First-principles data

## hexagonal Ge1 O1 Tm1 in P63mc, (10-10) surface
r2SCAN meta-GGA results
electron work function: 3.88 eV